DFT results

At the r2SCAN level, Ba₂C (P4/mmm) shows a N(E_F) of 0.69 per eV per atom.

At the r2SCAN level, LaAu₂Al₃ (P6/mmm) shows a N(E_F) of 0.28 per eV per atom.